According to rev-vdW-DF2, a neutral vacancy on the aluminum sublattice (V$_\text{Al}$) in cubic LaScAl$_2$ (Fm$\bar{3}$m, #225) (64-atom cell) has a density of states within about 0.4 eV of the Fermi level of 0.575 states/eV per atom. According to vdW-DF2, hexagonal Ta$_5$Ti (P$\bar{6}$m2, #187) has a density of states within about 0.4 eV of the Fermi level of 1.147 states/eV per atom. At the DFT-HSE06 level, a neutral rhodium-on-tungsten antisite (Rh$_\text{W}$) (site 1 of 2) in orthorhombic WRhCo$_2$ (Amm2, #38) (32-atom cell) shows a density of states within about 0.4 eV of the Fermi level of 0.410 states/eV per atom, a spin polarisation near the Fermi level of 8.01 %, a net spin moment of the cell of 24.12 μB and a largest spin moment on one atom of 1.931 μB. According to vdW-DF-C09, lead at the indium position (Pb$_\text{In}$) (site 2 of 2) in tetragonal Ti$_{12}$AgIn$_3$ (P4/mmm, #123) (1 in 6) has a density of states within about 0.4 eV of the Fermi level of 1.373 states/eV per atom. According to DFT-PBEsol, Nb substituting for Zr (8-fold site) in Zr5Si3N (P63/mcm) (1 in 20) has a density of states within about 0.4 eV of the Fermi level of 0.404 states/eV per atom. At the DFT (LDA) level, Sb substituting for Bi (5-fold site) in BaRhPdBi2 (P-1) (1 in 12) shows a density of states within about 0.4 eV of the Fermi level of 0.614 states/eV per atom. At the DFT-r2SCAN level, monoclinic Ba$_6$Cu$_3$Al$_2$Ga$_{19}$ (C2, #5) (middle pair) shows a density of states within about 0.4 eV of the Fermi level of 0.330 states/eV per atom and an interaction energy of the pair (negative for attraction) of 0.004 eV. According to DFT-PBEsol, sodium at the niobium position (Na$_\text{Nb}$) (12-fold site) in tetragonal Nb$_5$Te$_4$ (I4/m, #87) (1 in 15) has a density of states within about 0.4 eV of the Fermi level of 0.655 states/eV per atom.